Calculated properties

formula, space group, case, method, theoretical band gap [eV]
Al2As5Ga2In, No. 119, under uniaxial strain of -3% in the [110] direction, GGA-PBEsol, 0.53